Simulation summary

r2SCAN+D3(BJ) run on Mo₃VS₄Te₄ in #6, Cl substitutional on Te (site 3 of 4), 1 in every 8 substituted finished: substitutional energy = -0.4 eV
LDA run on MgZn₄Te₅ in #119, Ga substitutional on Zn (site 1 of 2), 1 in every 12 substituted (remark: doubtful: it includes the strain energy of another functional's geometry) finished: substitutional energy = 0.8 eV
HSE06 run on C15 TaV2 in Fd-3m, Cd substituting for Ta, 1 in 8 finished: substitutional energy = 1.5 eV
OFR2 run on PtAg₃ in #221, Zn substitutional on Ag, 1 in every 24 substituted (remark: doubtful: it includes the strain energy of another functional's geometry) finished: substitutional energy = -0.8 eV